The (10-10) surface of Mn2ZnC in P63/mmc was studied in DFT (r2SCAN), where its work function equals 4.27 eV. Within r²SCAN+rVV10, Ta28HgTe4Se4 in P-42m is found to have a mean surface energy of the equilibrium shape of 0.41 J/m², a share of the equilibrium shape on its main form of face of 85 %, a flatness of the equilibrium shape of 10.77, an elongation of the equilibrium shape of 1 and a sphericity of the equilibrium shape of 0.42. Cu4Hf3S8 in P4_332 was studied in r²SCAN+rVV10, where its density equals 6.01 g/cm³, its energy above competing phases equals 18 meV/atom and its cohesive energy equals 5.24 eV/atom. Ta2W6CoAl in Cmmm (element: Al) was studied in DFT (r2SCAN), where its surface energy of the lowest termination of the easiest face equals 1.78 J/m², its work function of the lowest termination of the easiest face equals 4.43 eV and its share of Al in the easiest face as seen from above equals 75 %. Within r²SCAN+U, LuWO5 in C2/c (element: O, face: (1 0 0)) is found to have an energy of a vacancy of O in a face of -0.73 eV. Within QSGW, ordered RbNa0.25Li0.75O in Cm is found to have a theoretical band gap of 6.43 eV. Within hybrid DFT (HSE06), TlInCl2 in Amm2 is found to have a theoretical least direct gap of 2.17 eV. Zr19TiSnSb12N3 in Cm was studied in DFT (r2SCAN), where its volume equals 20.7 Å³/atom. Within DFT-PBEsol, Ca2Y3Ge3 in P6_3/mcm is found to have a shear modulus of 46 GPa and a Young's modulus of 110 GPa. Ba4P2S in Pnma was studied in r²SCAN+rVV10, where its net magnetic moment equals 0.00 μB/atom. A (1 1 0)-oriented surface of Sc2RuGa in Fm-3m was studied in RPBE (remark: on (110), next to Ru and Sc), where its energy of CH4's fragments side by side in RPBE equals -0.64 eV. LaTaNi2Si2 in P-3m1 was studied in DFT (r2SCAN), where its bulk modulus equals 133 GPa. Within the study of adsorption in HSE06 (starting from r²SCAN's structures), a (1 1 1)-oriented surface of L12 TiAl3 is found to have an adsorption energy of H by HSE06 of -0.20 eV, an adsorption energy of N by HSE06 of -1.12 eV and an adsorption energy of H less that of N by HSE06 of 0.92 eV. Within r²SCAN+U, a (10-14)-oriented surface of La2FeAlO6 in R-3 is found to have an ionization energy of 5.95 eV. A Pd substitutional on Ag (Pd(Ag)) in K8Ag8Mg8HfSn7O32 in P1 was studied in the study of a defect (r²SCAN+rVV10, against HSE06's band edges), where its defect's formation energy in mid-gap, under the growth that favours it equals 1.95 eV. Within DFT (r2SCAN), a (3 1 0)-oriented surface of SrY2Ge4O12 in P4/nbm is found to have a surface energy of 1.20 J/m2. Ba3O(TeO3)2 in C2/c was studied in DFT (r2SCAN), where its net magnetic moment equals 0.00 μB/atom. Within DFT (r2SCAN), Ti4N5 in P-1 is found to have a volume of 10.2 Å³/atom. The (111) surface of HgSc2S4 in Fd-3m (slab: large) was studied in the study of adsorption in HSE06+D4 (starting from r²SCAN+rVV10's structures), where its adsorption energy of CO by HSE06+D4 equals -0.75 eV. Ca2PbSnSi2O10 in P2_1/m was studied in DFT (r2SCAN), where its formation energy equals -2.48 eV/atom. Within r²SCAN, from the Fermi surface, ordered Ba0.5Ca0.5Sn in Pmmn is found to have a mean plasma frequency of 2.06 eV. Within DFT (r2SCAN), Pd5AgSe in P4/mmm is found to have a formation energy of -0.14 eV/atom. A (0001)-oriented surface of Hf4In3C2 in P-6m2 was studied in the study of adsorption in HSE06+D4 (starting from r²SCAN's structures), where its adsorption energy of H by HSE06+D4 equals 0.31 eV. Within DFT (r2SCAN), ScHf4N4 in I4/m is found to have a density of 11.66 g/cm³, an energy above competing phases of 77 meV/atom, a cohesive energy of 7.16 eV/atom and a states at Fermi level of 0.32 per eV per atom.